HSE12s predicts that a 2D form of WV₃Se₈ (remark: doubtful: this k-mesh is coarse for a metal) has a vacuum work function of 5.8 eV.